Simulation summary

- [Zn(NH₃)(OH)(H₂O)₃]⁺(aq), TBP geometry, singlet: ωB97M-V/SMD//B3LYP-D4 with no outer waters WBI of the Zn–N bond to ammonia 0.20, WBI(Zn–OH) 0.25, Zn–O_w Wiberg bond index (min) 0.08, Zn–H₂O Wiberg bond order (highest value) 0.11
- aqueous [Zn(NH3)3(H2O)3]²⁺, distorted octahedral, singlet: ωB97M-V/SMD//B3LYP-D4 with no outer waters WBI of the Zn–N bond to ammonia 0.16, Wiberg index of the zinc–water bond 0.08